Calculated properties

Experiment gives unstrained MnCoO3 (ilmenite, R-3) a saturation moment per atom of 0.144 μB (extrapolated to 0 K and infinite field). Calculations on ilmenite MnCoO3 (+3% uniaxial strain along [0001]) with PBEsol yield a net magnetization of 0.00 μ_B/atom. Calculations on CoPtPdNi (Pmmm) with PBEsol yield a net magnetization of 0.84 μ_B/atom. With WC, we obtain for a sheet of CrOBr a net magnetization of 1.00 μ_B/atom. With PBE, we obtain for CrMnO3 (R3, #146) a net magnetization of 0.20 μ_B/atom. With r2SCAN+rVV10, we obtain for V2S3Se (P-6m2) a net magnetization of 0.31 μ_B/atom. Calculations on Sn2Mn3V3 (P-6m2, #187) (+0.8% biaxial strain in the (0001) plane) with PBEsol yield a net magnetization of 0.38 μ_B/atom. With optB88-vdW, we obtain for H2CoO2 (P-3m1) (+0.8% biaxial strain in the (0001) plane) a net magnetization of 0.60 μ_B/atom. Calculations on NbVO4 (Pmma, #51) (spins alternating (010) planes) with HSE06 yield a net magnetization of 0.00 μ_B/atom.